First-principles data

Within HSE06, an H atom in an interstitial position near the boundary between orthorhombic Hf0.5Zr0.5O2(100) and amorphous Al2O3 (o-Hf0.5Zr0.5O2, d = 6.5 Å from interface 1, coordinated by 1 O for q = +1 and by 1 Hf + 1 Zr for q = -1) (remark: one site in one model; a metastable level; the H stays a proton, with its electrons on the stack's own atoms; its depth differs with its charge; this method missed its lab check) is found to have a (+1/0) charge transition level above the VBM of orthorhombic Hf0.5Zr0.5O2 of 5.36 eV, a (+1/0) defect level below E_C of o-Hf0.5Zr0.5O2 of 0.21 eV, an ε(+1/0) − E_VBM, a-Al2O3 of 5.16 eV, a (+1/0) charge transition level below the CBM of amorphous Al2O3 of 0.28 eV, a (0/-1) charge transition level above the VBM of orthorhombic Hf0.5Zr0.5O2 of 2.70 eV and a (0/-1) defect level below E_C of o-Hf0.5Zr0.5O2 of 2.87 eV.
Within HSE06, substitutional scandium in cubic diamond (C) (total magnetic moment 0 μB for q = +1 and 1 μB for q = 0) (remark: the spin is unsure; may be a broken-symmetry spin state; such barriers missed their lab check, and real ones can be far lower) is found to have a ΔE_b for h⁺ capture (Marcus), initial charge state 0 of 0.89 eV.
A random distribution of interstitial nitrogen in Al3Ti (I4/mmm, no. 139) (D0₂₂ structure, 6.2 defects per 100 lattice sites) was studied in PBEsol, where its typical N–N nearest-neighbor distance equals 3.06 Å, its typical nearest-neighbor distance from N to Ti equals 2.01 Å, its typical nearest-neighbor distance from N to Al equals 1.97 Å, its typical Ti–Ti nearest-neighbor distance equals 3.79 Å, its typical nearest-neighbor distance from Ti to Al equals 2.69 Å and its typical Al–Al nearest-neighbor distance equals 2.72 Å.
Within G0W0@ωB97X-D3(BJ)//ωB97X-D3(BJ), gaseous SiCl(OH)3 (name: chlorotrihydroxysilane) is found to have a BE of occupied level 1 (levels counted from the highest, degeneracies grouped) of 12.0 eV, a BE of occupied level 2 (levels counted from the highest, degeneracies grouped) of 12.8 eV, a BE of occupied level 3 (levels counted from the highest, degeneracies grouped) of 13.4 eV, a BE of occupied level 4 (levels counted from the highest, degeneracies grouped) of 14.4 eV, a BE of occupied level 5 (levels counted from the highest, degeneracies grouped) of 16.0 eV and a BE of occupied level 6 (levels counted from the highest, degeneracies grouped) of 18.4 eV.
the aqueous half-reaction [Cu(C4H4O4)(H2O)5] + e⁻ ⇌ [Cu(C4H4O4)(H2O)]⁻ + 4 H2O (ligand, in any protonation state: succinate) was studied in PBE0-D3(BJ)/SMD//B3LYP-D4 with no outer waters and a literature proton hydration energy (remark: the same calculation in ωB97M-V/SMD missed its lab check; the method's mean absolute error on like measurements is 0.38 V), where its E° vs SHE equals 0.18 V.
Within RPBE//rev-vdW-DF2, the reaction CH3CH(CH3)C(CH3)CH3* → CH3C(CH3)C(CH3)CH3* + H* on Al/Ru-terminated RuAl(110) is found to have an activation barrier relative to the adsorbed reactant of 0.03 eV.
Within harmonic transition-state theory on RPBE//rev-vdW-DF2, the reaction Rh(acac)(cod)* → Rh(cod)* + acac* on Rh(111) precovered with 5.7 CO per nm² (1.57 nm² cell, acac: acetylacetonate, cod: 1,5-cyclooctadiene) (remark: DFT didn't follow the whole path; may be too fast, as any rise to the separated fragments isn't counted; the reactant is unbound in this method, so this means little) is found to have a decadic logarithm of the forward rate coefficient in s⁻¹ at 200 °C of 13.0, a decadic logarithm of the forward rate coefficient in s⁻¹ at 300 °C of 13.1 and a decadic logarithm of the forward rate coefficient in s⁻¹ at 400 °C of 13.1.
SiCl adsorbed on Si-terminated Mo3Si(110) precovered with 4.4 Cl per nm² (supercell area of 1.35 nm²) was studied in rev-vdW-DF2, where its q_Bader(ads) equals -0.19 e, its work function change upon adsorption, ΔΦ equals 0.04 eV and its wavenumber of the stiffest harmonic adsorbate mode equals 569 cm^-1.
Within r²SCAN on HSE06 geometries, the oxygen–tungsten complex (O_i–W_Hf) in ordered Hf0.5Zr0.5O2 (Pc, no. 7) (polar orthorhombic phase, Hf and Zr in alternate (001) planes, charge -2, spin 1, about C1 symmetry, nucleus: O with 3 Zr at 2.07 to 2.87 Å, 1 Hf at 2.08 Å and 2 O at 2.29 to 2.37 Å, part of the defect, 3.17 Å from the atom with the most spin) (remark: in a test radical the isotropic part was over 25% off the all-electron value) is found to have a ¹⁷O Fermi contact term of 0.06 MHz and a ¹⁷O dipolar hyperfine coupling T (A∥ = a_iso + 2T) of -0.25 MHz.
the first transition state in the aqueous cleavage of the Si-C bond of Si(OH)3-CH3 (a cluster model of a low-k organosilicate) by HF (2 further explicit waters, etchant at 1 mol/L, associative path; at this point: Si-F forms and 2 H transfers) was studied in ωB97M-V/SMD//B3LYP-D4, where its Si-C WBO (bond to leaving group) equals 0.76, its intrinsic atomic orbital partial charge on the central silicon atom equals 1.82 e, its IAO charge on the leaving C equals -0.93 e and its Wiberg bond order (WBO) of the forming silicon–fluorine bond equals 0.35.
Within harmonic transition-state theory on RPBE//rev-vdW-DF2, the reaction Ru(CH2CHCHCH2)(PhEt)* → Ru(PhEt)* + CH2CHCHCH2* on Ru(10-15) precovered with 5.9 O per nm² (1.69 nm² cell, PhEt: ethylbenzene) (remark: the layer rearranges into a higher form than its reference, and a lower one may exist; the search may have missed a lower arrangement of the layer; may be too fast, as any rise to the separated fragments isn't counted) is found to have a decadic logarithm of the forward rate coefficient in s⁻¹ at 200 °C of 11.2, a decadic logarithm of the forward rate coefficient in s⁻¹ at 300 °C of 11.5, a decadic logarithm of the forward rate coefficient in s⁻¹ at 400 °C of 11.7 and a log10 of the reactive sticking probability at 300 °C, assuming no blocking by the layer of -6.0.
Within PBEsol on HSE06 geometries, the silicon–indium complex (Si_Hf–In_Hf) in monoclinic HfO2 (charge 0, spin 1/2, about C1 symmetry, nucleus: In with 6 O at 2.09 to 2.32 Å, part of the defect, 2.95 Å from the atom with the most spin) (remark: a lower, rearranged state exists) is found to have a C_Q(¹¹⁵In) of 263 MHz and an atomic spin population (Voronoi partitioning) of 0.003 electrons.
Within RPBE//r²SCAN+rVV10, a neutral N atom on Si's site in clean Si(001)-(2×1) surface, ε_xx = ε_yy = +3.0% (2.51 nm² supercell) (remark: r2SCAN+rVV10 missed its lab check; a bare dimer is flat rather than buckled in some state; includes a rearrangement of the surface; on this stretched face a flat dimer may be lower; the dopant has lost some of that site's bonds) is found to have an energy change on moving the atom from the ninth to the second layer of -1.33 eV.
The nitrogen–nitrogen complex (N_O–N_O) in rutile GeO2 (charge 0, spin 1, about C2h symmetry, nucleus: Ge with 5 O at 1.86 to 1.92 Å and 1 N at 1.91 Å, 1.91 Å from the atom with the most spin, mean of 4 alike) was studied in DD-PBE0 on HSE06 geometries (remark: the isotropic part lacks core polarization), where its ⁷³Ge Fermi contact hyperfine interaction equals 9.63 MHz and its uniaxial part (A∥ − A_iso)/2 of the Ge-73 hyperfine tensor equals 0.24 MHz.
Within PBEsol ΔSCF on HSE06 geometries, a Si atom (bonded to 3 C at 1.89 to 1.94 Å and 1 Si at 2.43 Å; 1.5 Å from the defect's centre; 0.7 Å into the 4H-SiC from the interface) at an O vacancy (charge 0; 0.6 Å into the amorphous SiO2 from the interface) in a stack of SiO2 on 4H-SiC(11-20) (remark: atoms' shifts narrowly missed their lab check; one small model of the interface; the frozen core made Si's shifts 12% too large in test molecules) is found to have a Si 2p XPS peak shift toward higher binding energy relative to the mean line inside defect-free 4H-SiC of -0.04 eV, a Si 2p core-level shift in the initial-state approximation, relative to the average for atoms inside the 4H-SiC in the absence of the defect of -0.01 eV and a final-state contribution to the Si 2p core-level shift relative to the mean line inside defect-free 4H-SiC of -0.03 eV.
Within HSE06, the copper–gallium complex (Cu_i–Ga_Al) in alpha-Al2O3 (R-3c, no. 167) (charge +2, spin 1/2, about C1 symmetry, nucleus: Ga with 6 O at 1.86 to 2.17 Å, part of the defect, 3.76 Å from the atom with the most spin) (remark: the isotropic part lacks core polarization) is found to have a ⁶⁹Ga principal hyperfine coupling constant (smallest in magnitude) of 3.82 MHz, a ⁶⁹Ga A-tensor eigenvalue of intermediate magnitude of 4.02 MHz and a gallium-69 hyperfine parameter along the principal axis of strongest coupling of 7.77 MHz.